Crystal	Method	Remark	Result
F-43m SiGe(110) on I-42d CuGaSe2(110)	r2SCAN+rVV10	not checked against measurements	valence-band offset (film minus the substrate) 0.33 eV; conduction-band offset (film minus the substrate) 0.44 eV
rhombohedral Bi2Te3(0001)/hexagonal ZnS(0001)A [4H polytype] heterostructure	r2SCAN+rVV10 with HSE06 band edges	-	valence-band offset (film minus the substrate) 1.50 eV; conduction-band offset (film minus the substrate) -1.86 eV
tetragonal InGaP2(100) [zincblende (110)]/cubic PbS(100) heterostructure	r2SCAN+rVV10 with HSE06 band edges	this method missed its lab check	valence-band offset (film minus the substrate) -0.17 eV; conduction-band offset (film minus the substrate) 1.31 eV
tetragonal ZnGeAs2(110)/cubic SiGe(110) heterostructure	r2SCAN+rVV10 with dielectric-dependent hybrid r2SCAN band edges	not checked against measurements	valence-band offset (film minus the substrate) -0.18 eV; conduction-band offset (film minus the substrate) -0.22 eV
cubic InP(100)/orthorhombic FeSe2(101) heterostructure	r2SCAN+rVV10 with HSE06 band edges	-	valence-band offset (film minus the substrate) -0.26 eV; conduction-band offset (film minus the substrate) -0.43 eV
cubic PbTiO3(110)/rhombohedral Bi2Te3(0001) heterostructure	r2SCAN+rVV10 with HSE06 band edges	-	valence-band offset (film minus the substrate) -0.59 eV; conduction-band offset (film minus the substrate) 2.02 eV
chalcopyrite MgGeAs2(001)/tetragonal AlInAs2(001) [zincblende (100)] heterostructure	r2SCAN+rVV10 with HSE06 band edges	not checked against measurements	valence-band offset (film minus the substrate) 0.00 eV; conduction-band offset (film minus the substrate) 0.12 eV
orthorhombic ZnSb(100)/tetragonal Ga2AsP(001) [zincblende (100)] heterostructure	r2SCAN+rVV10 with HSE06 band edges	-	valence-band offset (film minus the substrate) 0.76 eV; conduction-band offset (film minus the substrate) -0.43 eV
rhombohedral KErS2(10-11)/rhombohedral Bi2Te2S(0001) heterostructure	r2SCAN+rVV10 with HSE06 band edges	4f levels left out; this method missed its lab check	valence-band offset (film minus the substrate) -0.19 eV; conduction-band offset (film minus the substrate) 2.87 eV
P41212 SiO2(100) on F-43m CdSe(110)	r2SCAN+rVV10 with HSE06 band edges	-	valence-band offset (film minus the substrate) -3.42 eV; conduction-band offset (film minus the substrate) 2.74 eV
R3m BaTiO3(11-20) on P21/c La2Si2O7(011)	r2SCAN+rVV10 with HSE06 band edges	-	valence-band offset (film minus the substrate) -0.24 eV; conduction-band offset (film minus the substrate) -3.53 eV
orthorhombic Ba5Sb4(100)/cubic PbS(100) heterostructure	r2SCAN+rVV10 with HSE06 band edges	this method missed its lab check	valence-band offset (film minus the substrate) 0.12 eV; conduction-band offset (film minus the substrate) 0.52 eV
Pbca ZnAs(010) on Fm-3m CaF2(110)	r2SCAN+rVV10 with HSE06 band edges	-	valence-band offset (film minus the substrate) 5.43 eV; conduction-band offset (film minus the substrate) -3.16 eV
tetragonal Ba2ZnN2(001)/orthorhombic ZnSb(010) heterostructure	r2SCAN+rVV10 with HSE06 band edges	-	valence-band offset (film minus the substrate) 0.19 eV; conduction-band offset (film minus the substrate) 0.80 eV
rhombohedral GeTe(11-20)/tetragonal AlInAs2(001) [zincblende (100)] heterostructure	r2SCAN+rVV10 with HSE06 band edges	this method missed its lab check	valence-band offset (film minus the substrate) 0.58 eV
rock-salt MgO(100)/cubic BP(100) heterostructure	r2SCAN+rVV10 with HSE06 band edges	-	valence-band offset (film minus the substrate) -3.30 eV; conduction-band offset (film minus the substrate) 1.45 eV
rhombohedral BaTiO3(11-20)/rhombohedral RbNdO2(10-14) heterostructure	r2SCAN+rVV10 with HSE06 band edges	4f levels left out	valence-band offset (film minus the substrate) -0.96 eV; conduction-band offset (film minus the substrate) -2.08 eV
cubic CuBr(100)/tetragonal InGaP2(001) [zincblende (100)] heterostructure, lattice match 4	r2SCAN+rVV10 with HSE06 band edges	not checked against measurements	valence-band offset (film minus the substrate) 0.29 eV
orthorhombic ZnSb(010)/trigonal SrMg2Sb2(0001) heterostructure	r2SCAN+rVV10 with HSE06 band edges	-	valence-band offset (film minus the substrate) 0.38 eV; conduction-band offset (film minus the substrate) -0.34 eV
rhombohedral GeSb2Te4(0001)/CdSb-type ZnAs(001) heterostructure	r2SCAN+rVV10 with HSE06 band edges	-	valence-band offset (film minus the substrate) -0.05 eV; conduction-band offset (film minus the substrate) -0.83 eV
tetragonal BaTiO3(100)/cubic ZnS(110) heterostructure	r2SCAN+rVV10 with HSE06 band edges	-	valence-band offset (film minus the substrate) -1.32 eV; conduction-band offset (film minus the substrate) -1.44 eV
cubic FeS2(100)/tetragonal AlGaAs2(001) [zincblende (100)] heterostructure	r2SCAN+rVV10 with HSE06 band edges	this method missed its lab check	valence-band offset (film minus the substrate) -1.23 eV; conduction-band offset (film minus the substrate) -0.74 eV
rhombohedral MgPSe3(0001)/trigonal GeO2(10-10) heterostructure	r2SCAN+rVV10 with HSE06 band edges	-	valence-band offset (film minus the substrate) 3.03 eV; conduction-band offset (film minus the substrate) 0.60 eV
P-3m1 BaMg2Bi2(0001) on F-43m BAs(110)	r2SCAN+rVV10 with HSE06 band edges	this method missed its lab check	valence-band offset (film minus the substrate) 0.59 eV
R-3m Bi2Te2Se(0001) on Pnma Sb2S3(100)	r2SCAN+rVV10 with HSE06 band edges	this method missed its lab check	valence-band offset (film minus the substrate) 0.21 eV; conduction-band offset (film minus the substrate) -1.34 eV
cubic AlSb(100)/chalcopyrite ZnSnSb2(100) heterostructure, lattice match 3	HSE06	not checked against measurements	valence-band offset (film minus the substrate) -0.50 eV
tetragonal Ga2AsP(001) [zincblende (100)]/tetragonal ZnSnP2(100) heterostructure, lattice match 4	r2SCAN+rVV10 with dielectric-dependent hybrid r2SCAN band edges	not checked against measurements	valence-band offset (film minus the substrate) 0.07 eV; conduction-band offset (film minus the substrate) 0.14 eV
orthorhombic MoO3(100)/cubic C(110) heterostructure	r2SCAN+rVV10 with HSE06 band edges	-	valence-band offset (film minus the substrate) -0.93 eV; conduction-band offset (film minus the substrate) -3.03 eV
Ruddlesden-Popper Ca3Ti2O7(100)/orthorhombic Bi2GeO5(100) heterostructure	r2SCAN+rVV10 with HSE06 band edges	this method missed its lab check	valence-band offset (film minus the substrate) 0.13 eV; conduction-band offset (film minus the substrate) 0.73 eV
P4/nmm SnO(001) on Fm-3m PbTe(110)	r2SCAN+rVV10 with HSE06 band edges	this method missed its lab check	valence-band offset (film minus the substrate) 0.22 eV; conduction-band offset (film minus the substrate) 0.25 eV
cubic CuBr(100)/tetragonal InGaAs2(001) [zincblende (100)] heterostructure, lattice match 3	HSE06	not checked against measurements	valence-band offset (film minus the substrate) 0.18 eV
I4mm Pb2ZrTiO6(100) [perovskite (110)] on Pca21 Bi2MoO6(100)	r2SCAN+rVV10 with HSE06 band edges	-	valence-band offset (film minus the substrate) 0.39 eV; conduction-band offset (film minus the substrate) 0.46 eV